Calculated properties

Q: What does DFT-LDA give for t-phase HfO₂ (space group P42/nmc) with 6.25 cation% In and 6.25 cation% Nb (stress-free, one quasi-random Hf28In2Nb2O64 cell) (remark: not checked against measurements; the tetragonal cell is distorted, and is tetragonal only on average)?
A: The mean electronic dielectric constant is 5.26.

Q: What does GGA-PBEsol give for Ce-doped polar orthorhombic HfO₂ (Pca2₁) with Ce on 3.12% of cation sites (stress-free, one quasi-random Hf31CeO64 cell) (remark: not checked against measurements)?
A: The mean electronic dielectric constant is 5.23.

Task: estimate the DFT-LDA result for tetragonal (P42/nmc) Hf0.5Zr0.5O2 with Sc on 6.25% of the cation sites, compensating vacancies on 1.56% of the O sites and uncompensated vacancies on 1.56% of the O sites (stress-free, one quasi-random Hf15Zr15Sc2O62 cell) (remark: not checked against measurements).
Answer: mean electronic dielectric constant 5.63

Task: estimate the HSE result for P42/nmc-phase HfO₂ whose cation sites are 9.38% Cd and whose O sites are 4.69% vacant, the vacancies compensating the dopant (stress-free, one quasi-random Hf29Cd3O61 cell) (remark: not checked against measurements; the tetragonal cell is distorted, and is tetragonal only on average).
Answer: mean electronic dielectric constant 4.35

Q: What does DFT-LDA give for P42/nmc-phase ZrO₂ whose cation sites are 6.25% Lu and whose O sites are 1.56% vacant, the vacancies compensating the dopant (clamped to the polar phase's (111) plane at -2% biaxial strain, in its own lowest orientation, one quasi-random Zr30Lu2O63 cell) (remark: not checked against measurements)?
A: The mean electronic dielectric constant is 5.53.

Task: estimate the r2SCAN+rVV10 result for Sc,Nb-codoped polar orthorhombic HfO₂ (Pca2₁) with 6.25% Sc and 6.25% Nb on the cation sites (stress-free, one quasi-random Hf28Sc2Nb2O64 cell) (remark: not checked against measurements).
Answer: mean electronic dielectric constant 4.85

Q: What does GGA-PBEsol give for monoclinic (P21/c) HfO2 with Ti on 25% of the cation sites (stress-free, one quasi-random Hf24Ti8O64 cell) (remark: not checked against measurements)?
A: The mean electronic dielectric constant is 5.52.

Task: estimate the r²SCAN result for tetragonal (P42/nmc) ZrO2 (clamped to the polar phase's (101) plane at +1% biaxial strain, in its own lowest orientation) (remark: not checked against measurements).
Answer: mean electronic dielectric constant 5.06

Q: What does HSE give for monoclinic (P21/c) HfO2 with Al on 12.5% of the cation sites and compensating vacancies on 3.12% of the O sites, with the dopants filling adjacent cation planes in turn, normal to the polar phase's a axis (stress-free, Hf28Al4O62 cell) (remark: not checked against measurements)?
A: The mean electronic dielectric constant is 4.10.

Q: What does r²SCAN give for layer-doped t-ZrO₂ (P42/nmc, Y cation fraction 6.25%, adjacent cation planes parallel to the polar phase's ac plane filled in succession, charge compensated by vacancies on 1.56% of the O sublattice) (stress-free, Zr30Y2O63 cell)?
A: The mean electronic dielectric constant is 5.00.

Q: What does r²SCAN give for polar o-ZrO₂ with 18.8% of the cations replaced by Er and 4.69% of the O sites left vacant as compensation (stress-free, one quasi-random Zr26Er6O61 cell) (remark: not checked against measurements; the polar phase is strongly distorted; a more distorted form of the stress-free polar phase is lower)?
A: The mean electronic dielectric constant is 4.79.

Q: What does GGA-PBEsol give for polar orthorhombic (Pca21) Hf0.5Zr0.5O2 with Ga on 12.5% of the cation sites and Ta on 12.5% of the cation sites (stress-free, one quasi-random Hf12Zr12Ga4Ta4O64 cell) (remark: not checked against measurements)?
A: The mean electronic dielectric constant is 5.37.

Task: estimate the GGA-PBEsol result for t-phase ZrO₂ (space group P42/nmc) with 3.12 cation% Sr and 6.25 cation% Ta (stress-free, one quasi-random Zr29Ta2SrO64 cell) (remark: not checked against measurements).
Answer: mean electronic dielectric constant 5.57

Task: estimate the r2SCAN+rVV10 result for tetragonal (P42/nmc) HfO2 with Gd on 6.25% of the cation sites and F on 3.12% of the anion sites (stress-free, one quasi-random Hf30Gd2O62F2 cell) (remark: not checked against measurements; the tetragonal cell is distorted, and is tetragonal only on average).
Answer: mean electronic dielectric constant 4.65

Task: estimate the r²SCAN result for polar orthorhombic (Pca21) HfO2 with La on 6.25% of the cation sites and Nb on 6.25% of the cation sites (stress-free, one quasi-random Hf28La2Nb2O64 cell) (remark: not checked against measurements).
Answer: mean electronic dielectric constant 4.81

Q: What does r²SCAN give for P42/nmc-phase HfO₂ whose cation sites are 3.12% Ba and whose O sites are 1.56% vacant, the vacancies compensating the dopant (clamped to the polar phase's (111) plane at 0% biaxial strain, in its own lowest orientation, one quasi-random Hf31BaO63 cell) (remark: not checked against measurements; the tetragonal cell is distorted, and is tetragonal only on average)?
A: The mean electronic dielectric constant is 4.73.

Task: estimate the r²SCAN result for t-phase Hf₀.₅Zr₀.₅O₂ (space group P42/nmc) (clamped to the polar phase's (101) plane at 0% biaxial strain, in its own lowest orientation, one quasi-random Hf16Zr16O64 cell) (remark: not checked against measurements).
Answer: mean electronic dielectric constant 4.91

Task: estimate the DFT-LDA result for P42/nmc-phase ZrO₂ whose cation sites are 3.12% Mg and whose O sites are 1.56% vacant, the vacancies compensating the dopant (clamped to the polar phase's (111) plane at +2% biaxial strain, in its own lowest orientation, one quasi-random Zr31MgO63 cell) (remark: not checked against measurements; the tetragonal cell is distorted, and is tetragonal only on average).
Answer: mean electronic dielectric constant 5.43

Q: What does DFT-LDA give for polar o-Hf₀.₅Zr₀.₅O₂ with 9.38% of the cations replaced by Zn and 4.69% of the O sites left vacant as compensation (stress-free, one quasi-random Zr15Hf14Zn3O61 cell) (remark: not checked against measurements)?
A: The mean electronic dielectric constant is 5.22.

Task: estimate the GGA-PBEsol result for P42/nmc-phase ZrO₂ whose cation sites are 3.12% Ca and whose O sites are 1.56% vacant, the vacancies compensating the dopant (clamped to the polar phase's (001) plane at -3% biaxial strain, in its own lowest orientation, one quasi-random Zr31CaO63 cell) (remark: not checked against measurements).
Answer: mean electronic dielectric constant 5.51

Task: estimate the DFT-LDA result for P42/nmc-phase Hf₀.₅Zr₀.₅O₂ whose cation sites are 6.25% Al and whose O sites are 1.56% vacant, the vacancies compensating the dopant (clamped to the polar phase's (111) plane at +1% biaxial strain, in its own lowest orientation, one quasi-random Hf15Zr15Al2O63 cell) (remark: not checked against measurements; the tetragonal cell is distorted, and is tetragonal only on average).
Answer: mean electronic dielectric constant 5.23

Task: estimate the r²SCAN result for polar orthorhombic (Pca21) Hf0.5Zr0.5O2 with Fe on 12.5% of the cation sites and compensating vacancies on 3.12% of the O sites (stress-free, one quasi-random Hf14Zr14Fe4O62 cell) (remark: not checked against measurements).
Answer: mean electronic dielectric constant 5.00

Task: estimate the r²SCAN result for tetragonal (P42/nmc) HfO2 with Mo on 12.5% of the cation sites and compensating vacancies on 6.25% of the cation sites (stress-free, one quasi-random Hf26Mo4O64 cell) (remark: not checked against measurements; the tetragonal cell is distorted, and is tetragonal only on average).
Answer: mean electronic dielectric constant 4.90

Task: estimate the r²SCAN result for Ti-doped tetragonal HfO₂ (P42/nmc) with 6.25% of the cation sites substituted (clamped to the polar phase's (111) plane at 0% biaxial strain, in its own lowest orientation, one quasi-random Hf30Ti2O64 cell) (remark: not checked against measurements; the tetragonal cell is distorted, and is tetragonal only on average).
Answer: mean electronic dielectric constant 4.76